DFT results

Mo2SeTe in P3m1 by optB88-vdW → density of states within about 0.4 eV of the Fermi energy 0.712 states/eV per atom
Na2NbO6Ta in Fm-3m by DFT-PBEsol → density ρ 5.620 g/cm3, mean nearest-neighbour distance 2.135 Å, cell parameter a 7.892 Å, Na-site bond length averaged over the 12 nearest neighbours 2.790 Å
AuBr6Cs2In in Fm-3m, at 1.5 GPa by rSCAN → density of states within about 0.2 eV of the Fermi energy 0.122 states/eV per atom
ReS4Sn, two-dimensional structure by DFT-PBE → mean nearest-neighbour distance 2.436 Å, distance between the outermost atomic planes 3.146 Å, cell parameter a 3.323 Å, b-axis length 6.283 Å, Sn-site bond length averaged over the 6 nearest neighbours 2.654 Å
rock-salt lanthanum monosulfide in Fm-3m, at 1.5 GPa by DFT-PBE → density of states within about 0.2 eV of the Fermi energy 0.456 states/eV per atom, Fermi velocity averaged over the Fermi surface 8.768 10⁵ m/s
rhombohedral antimony, +2% biaxial strain in the (0001) plane, other dimensions held by DFT (r2SCAN) → E_strained − E_unstrained 9.033 meV atom⁻¹, avg. in-plane stress (+ = tension) 2.249 GPa
KNiO2 in I-42d by DFT-PBE → E_f -1.05 eV per atom
Al5CuIr in Cm by SevenNet-l3i5 (machine-learned potential) → mean atomic volume 15.1 Å3/atom
CN2Ta2W in Pm by PET-MAD-S 1.6 (machine-learned potential) → bulk modulus 294 GPa
beryllium hydride in P3121 by DFT-PBE (remark: without LO-TO splitting) → highest Γ-point phonon frequency 2053 cm⁻¹
zinc-blende gallium phosphide in F-43m, +2% uniaxial strain along [110], other dimensions held by PBE0@PBE → theoretical energy band gap 2.78 eV [experiment: GaP (F-43m): band gap = 2.25 eV (p-type)]
CZTS in Pmn21 by DFT (r2SCAN) → theoretical direct gap Eg,dir 0.424 eV